Simulation summary

With harmonic transition-state theory on r2SCAN+rVV10//rev-vdW-DF2, we obtain for the surface reaction Al(CH3CH(CH2)CH3)2(ads) + RuCl2(CO)3(ads) → Al(CH3CH(CH2)CH3)2Cl(ads) + RuCl(CO)3(ads) on Al/Ru-terminated RuAl(110) (remark: the same calculation in rev-vdW-DF2 missed its lab check on barriers; the saddle has no imaginary mode on a rigid slab; the slab's lower magnetic state isn't used) a lg(kf/s⁻¹) at 200 °C, site-normalised, unit coverages of 10.2, a lg(kf/s⁻¹) at 300 °C, site-normalised, unit coverages of 10.6, a lg(kf/s⁻¹) at 400 °C, site-normalised, unit coverages of 10.8 and a 300 °C reverse rate constant per site at unit coverages, log10(k/s⁻¹) of 3.1. With harmonic transition-state theory on rev-vdW-DF2, we obtain for the reaction Ni(tmeda)Cl2* → Ni(tmeda)Cl* + Cl* on Al/Ni-terminated NiAl(110) precovered with 21.9 Ni per nm² (1.64 nm² cell, tmeda: tetramethylethylenediamine) (remark: this method missed its lab check on clean surfaces' barriers; the program warned about an electronic state; an adsorbed state may be short-lived; may be too fast, as any rise to the separated fragments isn't counted; further bonds break past the saddle) a log10 of the forward rate coefficient in s⁻¹ at 200 °C of 12.3, a log10 of the forward rate coefficient in s⁻¹ at 300 °C of 12.4 and a log10 of the forward rate coefficient in s⁻¹ at 400 °C of 12.4. With harmonic transition-state theory on optB88-vdW//rev-vdW-DF2, we obtain for SiH4* + Cl* → SiH3* + HCl* on the Si-terminated HfSi(210) surface (b < c < a) (remark: the same calculation in rev-vdW-DF2 missed its lab check on barriers; the path's real top is probably higher; only an estimate, as no saddle converged; a reactant or product has no intact minimum) a lg(kf/s⁻¹) at 200 °C, site-normalised, unit coverages of -7.6, a lg(kf/s⁻¹) at 300 °C, site-normalised, unit coverages of -3.9 and a lg(kf/s⁻¹) at 400 °C, site-normalised, unit coverages of -1.3. With harmonic transition-state theory on optB88-vdW//rev-vdW-DF2, we obtain for the reaction Ru(PhEt)(chd)* → Ru(chd)* + PhEt* on Ru(10-15) precovered with 5.9 CO per nm² (1.69 nm² cell, PhEt: ethylbenzene, chd: 1,3-cyclohexadiene) (remark: the same calculation in rev-vdW-DF2 missed its lab check on clean surfaces' barriers; a bond is so stretched that an adsorbate may be little more than its pieces; an adsorbate's ring lies on the surface, and has nearly left its metal; may be too fast, as any rise to the separated fragments isn't counted) a log10 of the forward rate coefficient in s⁻¹ at 200 °C of 12.2, a log10 of the forward rate coefficient in s⁻¹ at 300 °C of 12.3 and a log10 of the forward rate coefficient in s⁻¹ at 400 °C of 12.4.